Calculated properties

gas-phase dissociation GaH(NMe2)2 → Ga(NMe2)2 + H by CCSD(T)//ωB97X-D3(BJ) (remark: not checked against measurements) => D_0 3.52 eV
the gas-phase dissociation Cr(CO)5(NCMe) → Cr(CO)5 + MeCN, NCMe: acetonitrile by r²SCAN-D4//ωB97X-D3(BJ) (remark: not checked against measurements) => D_0 1.39 eV
gas-phase dissociation LaCp2(SiH3) → LaCp2 + SiH3 by r²SCAN-D4//ωB97X-D3(BJ) (remark: not checked against measurements) => D_0 2.37 eV